compound	symmetry	system	theory	result
Ta2W9Mo	P-3m1	-	PET-MAD-S 1.6 (machine-learned potential)	B0 215 GPa
NbW4CN4	P3m1	P incorporated on the N sublattice (site 3 of 4), P doping level: 25%	OFR2	electronic DOS in a window of about ±0.4 eV centered on the Fermi energy 0.468 states/eV per atom